| Compound | Theory | Interfacial work of separation [J/m²] | Shortest nearest-neighbour distance across the interface [Å] | Contact potential difference Φ(Al) − Φ(Y4C5) [eV] |
|---|---|---|---|---|
| Fm-3m Al(110) on Pbam Y4C5(100), fit 3 | r2SCAN+rVV10 | 1.55 | 2.11 | 0.616 |